Simulation summary

| Formula | Symmetry | System | Theory | Result |
|---|---|---|---|---|
| HOF | P212121 | pressure: 4 GPa | HSE06+D3 | calculated band gap 6.4 eV |
| Pb2BaN2 | P-3m1 | - | HISS+SOC | calculated lowest direct band-gap energy E_dir 1.406 eV |